At the r²SCAN+U level, Cs$_{3}$FeO$_{4}$ in Pnma shows a calculated minimum direct energy gap of 0.96 eV.